Computed values

DFT (LDA) run on GeSiO4 (Cmmm), N substituting for O (next to 2 Ge and 1 Si), 1 in 16 finished: net μ_spin per cell = 1 μ_B, highest spin moment of any atom = 0.735 μ_B
DFT (PBEsol) run on Al2AsP (P3m1), V_Al^{0} (next to 1 As and 3 P), 32-atom cell (remark: doubtful: the moment doesn't fit the electron count, so bands are partly filled on this k-mesh) finished: net μ_spin per cell = 1.35 μ_B, highest spin moment of any atom = 0.370 μ_B
PBE+D3 run on Si2N2O (Cmc21), neutral Si vacancy, 30-atom cell finished: net μ_spin per cell = 4 μ_B, highest spin moment of any atom = 0.606 μ_B
RPBE run on KNa2AuO2 (Pnnm), V_K^{0}, 24-atom cell (remark: doubtful) finished: net μ_spin per cell = 0.998 μ_B
DFT (PBEsol) run on WMoSe2Te2 (P3m1), neutral Se vacancy (site 3 of 4), 36-atom cell finished: net μ_spin per cell = 0.087 μ_B, highest spin moment of any atom = 0.029 μ_B
r2SCANh run on In3GaSe3S (P3m1), Sb_S, under -3% of biaxial strain in the (0001) plane (on the ordered crystal's own axes), 1 in 4 (remark: doubtful) finished: net μ_spin per cell = 0.500 μ_B, highest spin moment of any atom = 0.090 μ_B
PBE+D3 run on Ga2Al2SiO8 (C2/m), V_Al^{0}, 26-atom cell finished: net μ_spin per cell = 3 μ_B, highest spin moment of any atom = 0.396 μ_B
revTPSS run on MoTe2, Sb_Te in a sheet, 12.5% Sb (remark: doubtful: the moment doesn't fit the electron count, so bands are partly filled on this k-mesh) finished: net μ_spin per cell = 0.714 μ_B, highest spin moment of any atom = 0.147 μ_B
DFT (PBEsol) run on NaCl-type RbBr, V_Rb^{0}, 32-atom cell finished: net μ_spin per cell = 0.982 μ_B, highest spin moment of any atom = 0.074 μ_B
DFT (PBEsol) run on alpha-Si3N4 (P31c), C substituting for N (site 4 of 4), 1 in 16 (remark: doubtful) finished: net μ_spin per cell = 1 μ_B
DFT (r2SCAN) run on spinel Ni2GeO4, Ga_Ge, 1 in 4 finished: net μ_spin per cell = 15 μ_B, highest spin moment of any atom = 1.611 μ_B
DFT (PBE) run on Co2CuAg (P-6m2), Au_Co (next to 6 Co and 6 Cu), 25% Au (remark: doubtful) finished: net μ_spin per cell = 4.946 μ_B